| formula | space group | system | theory | remark | result |
|---|---|---|---|---|---|
| rhombohedral InSe | - | gold-on-indium substitution ($\mathrm{Au_{In}}$) (site 2 of 2), 25% Au | r²SCAN+rVV10 | - | net spin magnetic moment per cell 0.000 μ_B; largest single-site spin moment (m$_{max}$) 0.000 μ_B |
| V$_{2}$WO$_{6}$ | P4$_{2}$/mnm | phosphorus-on-oxygen substitution ($\mathrm{P_{O}}$) (site 1 of 2), 1 in 24 | HSE06 hybrid DFT | - | net spin magnetic moment per cell 15 μ_B; largest single-site spin moment (m$_{max}$) 1.860 μ_B |
| CrTlF$_{6}$ | R$\bar{3}$ | neutral xenon in an interstitial position ($\mathrm{Xe_{i}}$), 32-atom cell | TASK | - | net spin magnetic moment per cell 12 μ_B; largest single-site spin moment (m$_{max}$) 3.007 μ_B |
| MoMgN$_{2}$ | P6$_{3}$/mmc | gold-on-molybdenum substitution ($\mathrm{Au_{Mo}}$), 1 in 8 | r²SCAN+D3(BJ) | doubtful | net spin magnetic moment per cell 0.250 μ_B; largest single-site spin moment (m$_{max}$) 0.055 μ_B |
| MnRbFrF$_{5}$ | Pmmm | germanium-on-manganese substitution ($\mathrm{Ge_{Mn}}$), 1 in 4 | r²SCAN+rVV10 | - | net spin magnetic moment per cell 4.999 μ_B; largest single-site spin moment (m$_{max}$) 4.312 μ_B |
| RaGa2Br6 | - | neutral Ra vacancy in a sheet, 36-atom cell | MS1 | - | net spin magnetic moment per cell 2 μ_B; largest single-site spin moment (m$_{max}$) 0.092 μ_B |
| Fe$_{4}$Cs$_{7}$F$_{15}$ | P2$_{1}$/c | gallium-on-iron substitution ($\mathrm{Ga_{Fe}}$) (site 1 of 2), 1 in 8 | DFT (PBEsol) | - | net spin magnetic moment per cell 27 μ_B; largest single-site spin moment (m$_{max}$) 3.419 μ_B |
| TiAl$_{2}$O$_{5}$ | Cmc2$_{1}$ | zinc-on-aluminum substitution ($\mathrm{Zn_{Al}}$) (site 1 of 2), 1 in 12 | r2SCAN meta-GGA | - | net spin magnetic moment per cell 1 μ_B; largest single-site spin moment (m$_{max}$) 0.224 μ_B |
| modified spinel Mg$_{2}$SiO$_{4}$ | - | niobium-on-silicon substitution ($\mathrm{Nb_{Si}}$), 1 in 4 | DFT (PBEsol) | - | net spin magnetic moment per cell 0.999 μ_B |
| Ir$_{7}$Cr | Fm$\bar{3}$m | cobalt-on-chromium substitution ($\mathrm{Co_{Cr}}$), 1 in 4 | HSE06 hybrid DFT | doubtful | net spin magnetic moment per cell 9.184 μ_B |
| low-temperature orthorhombic NiLa$_{2}$O$_{4}$ | - | scandium-on-lanthanum substitution ($\mathrm{Sc_{La}}$), 12.5% Sc | SOGGA | doubtful: the moment doesn't fit the electron count, so bands are partly filled on this k-mesh | net spin magnetic moment per cell 5.088 μ_B; largest single-site spin moment (m$_{max}$) 1.317 μ_B |
| SrSiO$_{3}$ | Pm$\bar{3}$m | iridium-on-silicon substitution ($\mathrm{Ir_{Si}}$), 25% Ir | HSE06 hybrid DFT | - | net spin magnetic moment per cell 1 μ_B |
| rhombohedral FeBiO$_{3}$ | R3c | phosphorus-on-bismuth substitution ($\mathrm{P_{Bi}}$), 1 in 8 | r2SCAN meta-GGA | - | net spin magnetic moment per cell 0.000 μ_B; largest single-site spin moment (m$_{max}$) 3.902 μ_B |
| MgMnIn4S8 | R3m | P substituting for S (next to 3 In and 1 Mg), 1 in 16 | r²SCAN+rVV10 | not the ground state | net spin magnetic moment per cell 9 μ_B; largest single-site spin moment (m$_{max}$) 4.323 μ_B |
| wurtz-stannite CdAg$_{2}$SiS$_{4}$ | - | bismuth-on-cadmium substitution ($\mathrm{Bi_{Cd}}$), 1 in 4 | vdW-DF2 | - | net spin magnetic moment per cell 1 μ_B; largest single-site spin moment (m$_{max}$) 0.567 μ_B |
| Ni2VPO7 | Cm | neutral V-on-Ni antisite, 33-atom cell | DFT (PBEsol) | - | net spin magnetic moment per cell 9 μ_B; largest single-site spin moment (m$_{max}$) 1.499 μ_B |